Calculated properties

Ba2MnO3 in C2/c, #15
functional: hybrid DFT (HSE06)
computed band gap: 3.2 eV

Al4SiO8 in C2/m, #12
functional: hybrid DFT (HSE06)
computed band gap: 6.6 eV
experiment: Al4SiO8 (mullite, Pbam): band gap 7.7 eV (single crystal, electron energy loss)

YMoO3 in Pnma, #62
functional: DFT (r2SCAN)
density ρ: 6.37 g/cm3
signed distance to the hull of all other phases (positive above): 148 meV atom⁻¹
energy of cohesion: 6.46 eV per atom

Mg3MoN4 in I-42m, #121
functional: hybrid DFT (HSE06)
computed min. direct gap: 3.86 eV

Ti3NbC2 in R-3m
functional: DFT (r2SCAN)
density ρ: 5.36 g/cm3
signed distance to the hull of all other phases (positive above): 79 meV atom⁻¹
energy of cohesion: 6.63 eV per atom
density of states at the Fermi level: 0.74 per eV per atom

P4Se5 in Pna21, (210) surface
functional: r²SCAN+D4
remark: perhaps lowered by a distortion
E_surf: 0.1 J/m2

Li6O(AsO4)Cl in F-43m
functional: DFT (r2SCAN)
cell volume per atom: 11 Å³ per atom

zincblende GeSi
functional: r²SCAN+rVV10
cell volume per atom: 21 Å³ per atom